compound & symmetry & system & method & calculated band gap [eV] \\
\hline
tetragonal Ag2Br4Pd & #123 & in the unit cell of K2PdBr4 & HSE06@PBE & 2.2 \\
trigonal ordered MoSe0.5Te1.5 & #156 & - & LDA+SOC & 0.4 \\